DFT results

Formula	Case	Method	Remark	Result
C dangling bond (backed by three Si, a C adatom on the hollow site) near the interface of SiO2 on the polar faces of 4H-SiC (model 4)	0.5 Å into the amorphous SiO2 from interface 1, the Si face, (0001), of 4H-SiC against SiO2, total charge 0, reaction: C• + H2 → C-H + H	r2SCAN+rVV10 + transition-state theory with a kT/h prefactor	one path at one site in one model; the released atom ends up bonded, not free; the same calculation in HSE06 missed its lab check	log₁₀ of the forward reaction rate (s⁻¹) including zero-point energy at 125 °C 8.3; log₁₀ of the forward reaction rate (s⁻¹) including zero-point energy at 400 °C 10.4; log10 k_−1 (k_−1 in s⁻¹, reverse step, ZPE-corrected) at 125 °C -17.4; log10 k_−1 (k_−1 in s⁻¹, reverse step, ZPE-corrected) at 400 °C -4.8
sulfur vacancy near the interface between hexagonal BN and monolayer MoS2	1.5 Å into the monolayer MoS2 from interface 1, total charge 0, reaction: the S vacancy + H2 → 2 H on its cations	HSE06+D3(BJ) + transition-state theory with a kT/h prefactor	one path at one site in one model; may include a change elsewhere in the stack; a lower spin state wasn't relaxed; not checked against measurements	log₁₀ of the forward reaction rate (s⁻¹) including zero-point energy at 125 °C 9.9; log₁₀ of the forward reaction rate (s⁻¹) including zero-point energy at 400 °C 11.4; log10 k_−1 (k_−1 in s⁻¹, reverse step, ZPE-corrected) at 125 °C -0.7; log10 k_−1 (k_−1 in s⁻¹, reverse step, ZPE-corrected) at 400 °C 5.1
near-interface oxygen vacancy in a-HfO2/a-In3GaZn2O8	2.0 Å into the amorphous HfO2 from interface 1, total charge +2, reaction: H in the O vacancy + H on a nearby anion → the vacancy + H2	HISS + transition-state theory with a kT/h prefactor	one path at one site in one model; not checked against measurements	log₁₀ of the forward reaction rate (s⁻¹) including zero-point energy at 125 °C 8.3; log₁₀ of the forward reaction rate (s⁻¹) including zero-point energy at 400 °C 10.4; log10 k_−1 (k_−1 in s⁻¹, reverse step, ZPE-corrected) at 125 °C 10.1; log10 k_−1 (k_−1 in s⁻¹, reverse step, ZPE-corrected) at 400 °C 11.5
AsGaIn≡As• centre near the interface of Al2O3 on As-terminated In0.5Ga0.5As(001)	1.3 Å into the In0.5Ga0.5As from interface 1, the upper As-terminated (001) face of In0.5Ga0.5As against Al2O3, total charge +1, reaction: As-H + H on an anion → bare As + H2	r2SCAN + transition-state theory with a kT/h prefactor	one path at one site in one model; the reactants have a lower arrangement; a lower spin state wasn't relaxed; not checked against measurements	log₁₀ of the forward reaction rate (s⁻¹) including zero-point energy at 125 °C 6.0; log₁₀ of the forward reaction rate (s⁻¹) including zero-point energy at 400 °C 9.0
near-interface oxygen vacancy in a-Al2O3/a-In3GaZn2O8	2.1 Å into the amorphous Al2O3 from interface 2, total charge +2, reaction: H in the O vacancy + H on a nearby anion → the vacancy + H2	HISS + transition-state theory with a kT/h prefactor	one path at one site in one model; the reactants have a lower arrangement; not checked against measurements	log₁₀ of the forward reaction rate (s⁻¹) including zero-point energy at 125 °C 2.8; log₁₀ of the forward reaction rate (s⁻¹) including zero-point energy at 400 °C 7.2
near-interface Ga dangling bond with three N back-bonds at SiO2 on both polar faces of Al0.25Ga0.75N	0.6 Å into the Al0.25Ga0.75N from interface 1, the metal face, (0001), of Al0.25Ga0.75N against SiO2, total charge 0, reaction: among the atoms of Ga• + HF, a step that breaks O-H and forms O-H	HSE06 + transition-state theory with a kT/h prefactor	one path at one site in one model; a more direct path may be much lower; the reactants have a lower arrangement; not checked against measurements	log₁₀ of the forward reaction rate (s⁻¹) including zero-point energy at 125 °C 0.0; log₁₀ of the forward reaction rate (s⁻¹) including zero-point energy at 400 °C 5.5
an N dangling bond (backed by two Si) near the interface of Si3N4 on Si(001)	1.6 Å into the amorphous Si3N4 from interface 2, total charge 0, reaction: N• + H2 → N-H + H	r2SCAN+rVV10 + transition-state theory with a kT/h prefactor	one path at one site in one model; the bonds that change differ from those named; the released atom ends up bonded, not free; a carrier stays in the bands, so the reacting atoms have another charge; not checked against measurements	log₁₀ of the forward reaction rate (s⁻¹) including zero-point energy at 125 °C 10.9; log₁₀ of the forward reaction rate (s⁻¹) including zero-point energy at 400 °C 11.9; log10 k_−1 (k_−1 in s⁻¹, reverse step, ZPE-corrected) at 125 °C 7.6; log10 k_−1 (k_−1 in s⁻¹, reverse step, ZPE-corrected) at 400 °C 10.0
V_O defect in the interface region of Si4O5N2 on Si(001)	0.3 Å into the amorphous Si4O5N2 from interface 1, total charge 0, reaction: Si-Si + NH3 → Si-NH2 + H-Si	r2SCAN + transition-state theory with a kT/h prefactor	one path at one site in one model; an end point may not be fully relaxed; more than one step, with one saddle converged; not checked against measurements	log₁₀ of the forward reaction rate (s⁻¹) including zero-point energy at 125 °C -10.5; log₁₀ of the forward reaction rate (s⁻¹) including zero-point energy at 400 °C -0.7; log10 k_−1 (k_−1 in s⁻¹, reverse step, ZPE-corrected) at 125 °C -21.0; log10 k_−1 (k_−1 in s⁻¹, reverse step, ZPE-corrected) at 400 °C -6.9